Calculated properties

Calculations on the gas-phase dissociative ionization e⁻ + InH2(SiMe3) → InH(SiMe3) + H⁺ + 2 e⁻ with B2GP-PLYP-D3(BJ)//ωB97X-D3(BJ) (remark: not checked against measurements) yield a thermochemical threshold energy at 0 K of 16.43 eV.
With B2GP-PLYP-D3(BJ)//ωB97X-D3(BJ), we obtain for the gas-phase dissociative ionization e⁻ + ZnMe(CH2tBu) → Zn(CH2tBu) + CH3⁺ + 2 e⁻ (remark: not checked against measurements) a thermochemical threshold energy at 0 K of 12.80 eV.